First-principles data

aluminum nitride (AlN), (10-10) surface plane, 5.4 Å slab / PBE+D3 / ionisation energy: 5.67 eV [experiment: AlN (P63mc): ionisation energy = 9.5 eV (air-exposed epitaxial film, unchanged after sputter and anneal, synchrotron ARUPS)]
α-sodium ferrite, (11-20) surface plane, 4.6 Å slab / r2SCAN meta-GGA (remark: not the ground state) / ionisation energy: 3.61 eV
wurtzite cadmium telluride, (10-10) surface plane, 16.2 Å slab / PBEsol+D3(BJ) / ionisation energy: 5.34 eV [experiment: CdTe (F-43m): ionisation energy = 5.8 eV]
CdZnSSe (P3m1), (11-20) surface plane, 4.1 Å slab / PW91 / ionisation energy: 6.17 eV